BiPb2SbSe5 (space group No. 8); PET-MAD-S 1.6 (machine-learned potential); cell volume per atom: 31.1 Å3/atom
CdHg2Zn2S5 (space group I-4m2); HSE06; cell volume per atom: 23.3 Å3/atom
ZnRh3 (space group I4/mmm); HISS; cell volume per atom: 13.4 Å3/atom
BeK4P2 (space group No. 166); M05; computed energy band gap: 2.91 eV
F4Rb2Zn (space group No. 139), same cell size and shape as Rb2CdF4; HSE06; computed energy band gap: 6.28 eV
Ba2InAsO6 (space group Fm-3m); HISS+SOC; cell volume per atom: 12.8 Å3/atom
Ir2PtZn4 (space group No. 65); PBEsol; intrinsic resistivity at 300 K: 13.2 μΩ cm
HfZn4Zr (space group No. 216), same cell size and shape as ZrTiZn4; r2SCAN+rVV10; computed energy band gap: 0.00 eV